r2SCAN meta-GGA predicts that CuAgZnGeS4 [I-4, no. 82] (strained +2.25% in shear between [110] and [001]) (remark: without LO-TO splitting) has a highest optical phonon frequency at Γ of 366 1/cm.
PET-OMat-S+D3(BJ) (machine-learned potential) predicts that PtSeSO8 [Cm, no. 8] ((010)-plane biaxial strain: -1.6%) has a volume per atom of 14.0 A^3/atom.